crystal & symmetry & functional & remark & direct optical absorption onset E$_{onset}$ at 1 μm⁻¹ [eV] & computed optical absorption onset relative to E$_g$ [eV] & direct optical absorption onset E$_{onset}$ at 10 μm⁻¹ [eV] & direct optical absorption coefficient α at λ = 589 nm [per μm] & ideal solar cell efficiency for a 0.5 μm thick absorber with direct absorption only [%] \\
\hline
Ca2TmTaO6 & P21/c & r²SCAN shifted to the HSE06 gap & 4f levels left out & 5.87 & 0.11 & 6.04 & 0.00 & 0.0 \\
C$_6$H$_8$N$_2$S$_4$ & P2$_1$/c & r²SCAN+rVV10 shifted to the HSE06 gap & - & 3.77 & 0.24 & 3.77 & 0.00 & 0.3 \\
ZnVO(SeO3)2 & P21/c & r²SCAN+U shifted to the HSE06 gap & - & 4.72 & 1.26 & 5.30 & 0.00 & 0.2 \\
rubidium hexafluorophosphate (RbPF$_6$) & R$\bar{3}$m & r²SCAN shifted to the HSE06 gap & - & 10.92 & 0.96 & 11.31 & 0.00 & 0.0 \\
C4H10CdN6OS2 & P2/c & r²SCAN+rVV10 shifted to the HSE06 gap & - & 5.05 & 0.17 & 5.18 & 0.00 & 0.0 \\
Cu$_2$RbI$_3$ & Cmcm & r²SCAN+rVV10 shifted to the HSE06 gap & - & 3.78 & 0.18 & 4.43 & 0.00 & 0.5 \\
C$_{12}$H$_{16}$CuN$_4$O$_4$ & P2$_1$/c & r²SCAN+rVV10 shifted to the HSE06 gap & - & 3.99 & 0.00 & 5.92 & 0.00 & 0.0 \\
C$_6$H$_{12}$CuN$_6$O$_{10}$ & P$\bar{1}$ & r²SCAN+rVV10 shifted to the HSE06 gap & - & 4.14 & 0.07 & 6.04 & 0.00 & 0.0 \\
C16H38Cl2CuN6O8 & P-1 & r²SCAN+rVV10 shifted to the HSE06 gap & - & 5.44 & 1.74 & 5.67 & 0.00 & 0.0 \\
Rb2Ag2SrCl6 & C2/m & r²SCAN+rVV10 shifted to the HSE06 gap & - & 4.69 & 0.32 & 5.57 & 0.00 & 0.0 \\
post-perovskite aluminium oxide & - & r²SCAN shifted to the HSE06 gap & - & 6.56 & 0.06 & 8.05 & 0.00 & 0.0 \\
SrFe$_2$Se$_4$O$_{12}$ & P2/m & r²SCAN+U shifted to the HSE06 gap & - & 3.56 & 0.09 & 4.17 & 0.00 & 0.9 \\
TlInCr$_2$O$_8$·2H$_2$O & C2/m & r²SCAN shifted to the HSE06 gap & - & 3.34 & 0.06 & 3.43 & 0.00 & 2.0 \\
Ba2(C2O4)2·7H2O & C2/c & r²SCAN+rVV10 shifted to the HSE06 gap & - & 5.63 & 0.18 & 6.58 & 0.00 & 0.0 \\
RbAgCaCl4 & P21/m & r²SCAN+rVV10 shifted to the HSE06 gap & - & 5.10 & 0.20 & 6.11 & 0.00 & 0.0 \\
Nb$_2$Sr$_3$O$_8$ & R$\bar{3}$m & r²SCAN shifted to the HSE06 gap & - & 6.18 & 0.35 & 6.55 & 0.00 & 0.0 \\
Cd$_2$NaCl$_5$ & Cmcm & r²SCAN+rVV10 shifted to the HSE06 gap & - & 4.91 & 0.80 & 5.38 & 0.00 & 0.0 \\
Ta$_4$PuO$_{12}$ & I4/mmm & r²SCAN shifted to the HSE06 gap & - & 3.08 & 0.21 & 4.47 & 0.00 & 3.6 \\
MoSnNaF$_6$ & P$\bar{3}$1c & r²SCAN+U shifted to the HSE06 gap & - & 3.98 & 0.23 & 4.48 & 0.00 & 0.1 \\
KInZrCl6 & P-31c & r²SCAN+rVV10 shifted to the HSE06 gap & - & 3.36 & 0.28 & 3.57 & 0.00 & 1.8 \\
ZrPdSr$_2$O$_6$ & P2$_1$/c & r²SCAN shifted to the HSE06 gap & - & 3.11 & 0.16 & 3.67 & 0.00 & 3.4 \\
C$_{14}$H$_9$F$_5$N$_2$O$_2$ & P2$_1$ & r²SCAN+rVV10 shifted to the HSE06 gap & - & 4.87 & 0.00 & 4.96 & 0.00 & 0.0 \\
CsBa$_2$N$_{15}$ & Pnma & r²SCAN shifted to the HSE06 gap & - & 5.41 & 0.22 & 5.60 & 0.00 & 0.0 \\
C$_{32}$H$_{34}$ & P$\bar{1}$ & r²SCAN+rVV10 shifted to the HSE06 gap & - & 4.83 & 0.01 & 4.83 & 0.00 & 0.0 \\